{"compound": "TiPtSe2Te2", "space_group": "P3m1", "method": "r²SCAN+D3(BJ)", "volume [Å³/atom]": 25}